First-principles data

| formula | space group | system | theory | remark | result |
|---|---|---|---|---|---|
| (11-20) ordered ZnS0.5Se0.5 surface | P3m1 | film thickness 3.9 Å | PET-OMAD-S (machine-learned potential) | - | surface energy 0.3 J/m² |
| VMoS3Se | P3m1 | neutral Se vacancy defect, 24-atom host supercell, chemical potentials taken from the elemental phases | PBE+D3(BJ) | - | formation energy 2.8 eV |
| Al4CuRh | I422 | - | GGA-PBEsol | - | formation energy -0.4 eV per atom |
| LaSi2NbO8 | I-4m2 | - | GGA-PBE | - | calculated band gap 2.3 eV |
| germanium monophosphide (GeP) | C2/m | - | PBE+D3 | - | hole mass (harmonic mean over directions) 0.182 m_e |
| (111) α-elemental tin surface | Fd-3m | 11.3 Å slab, dangling bonds saturated with H | PBEsol+D3 | - | electron affinity 4.3 eV |
| AuPt7 | Fm-3m | - | r²SCAN | - | density of states within about 0.4 eV of the Fermi level 1.222 states/eV per atom; highest zone-centre vibration of the computed cell 194.2 cm⁻¹ |
| BiSb3Te6 | Cm | 2D sheet, 2 layers thick | PBE+D3(BJ) | - | ionization potential 4.7 eV |
| Li2AuGa | F-43m | Ge substituting for Ga, 1 in 8 | r²SCAN | - | substitution energy 0.1 eV |
| (111) Cu2Ni surface | Fm-3m | film thickness 15.9 Å | GGA-PBE | - | mean distance to the nearest neighbour 2.358 Å; distance between the film's outermost nuclei 13.70 Å; shortest distance between two atoms 2.287 Å |
| ordered In0.8Ga0.2Sb | R3m | - | SevenNet-l3i5 (machine-learned potential) | - | shear modulus (Hill average) 12.98 GPa; Young's modulus (Hill average) 34.76 GPa; elastic constant C11 56.36 GPa; elastic constant C12 28.47 GPa; elastic constant C13 24.83 GPa; elastic constant C33 55.44 GPa |
| HfSSe | P-3m1 | 2D sheet, 1L | HSE03 | doubtful | ionization potential 6.1 eV |
| MoHfN2 | P-6m2 | Hf-site Nb, 1-in-9 replacement | LDA | - | density of states within about 0.4 eV of the Fermi level 0.312 states/eV per atom |
| PbFeTh | P-62m | - | r²SCAN | - | density of states within about 0.4 eV of the Fermi level 0.983 states/eV per atom; spin polarisation near the Fermi level -46.07 %; largest spin moment on one atom 2.464 μB |
| SnCaRb2Cl6 | R3 | neutral Rb vacancy defect (site 1 of 2), 30-site supercell | GGA-PBE | - | net spin moment of the cell 1 μB; largest spin moment on one atom 0.236 μB |
| Zn4MgSSe4 | R3m | - | PET-OMat-S+D3(BJ) (machine-learned potential) | - | lowest optical phonon at the zone centre (negative if imaginary) 33.13 cm⁻¹ |
| beta-trigermanium tetranitride | - | neutral interstitial O, 28-site supercell | PBEsol+D3 | - | calculated widest gap near the Fermi level 1.786 eV; calculated gap between filled and empty levels 1.786 eV |
| NiP2O6 | P-31m | - | GGA-PBEsol | not the ground state | largest spin moment on one atom 1.632 μB |
| Hf3Ti2Ga3 | P63/mcm | neutral Ti vacancy, 32-atom cell | AM05 | doubtful: the average over energy may be far from the value at the Fermi level itself, and can even change the other way | density of states within about 0.4 eV of the Fermi level 0.934 states/eV per atom |
| (100) Cd3SSeTe surface | Imm2 | film thickness 6.6 Å | r²SCAN | - | electron affinity 4.0 eV |
| In3AlGa2Zn3O12 | Cm | - | GGA-PBE | - | energy of mixing from InGaZnO4 and InAlZnO4 in the R3m structure -1.630 meV/atom |
| (11-20) AgAu surface | R-3m | film thickness 7.3 Å | SevenNet-0 (machine-learned potential) | - | surface energy 0.9 J/m² |
| W3TiGe8 | Pm | - | GGA-PBEsol | - | volume 16 Å³ per atom |
| cadmium metagermanate (CdGeO3) | R-3c | (11-20) slab, film thickness 5.3 Å | GGA-PBEsol | - | electron affinity 5.0 eV |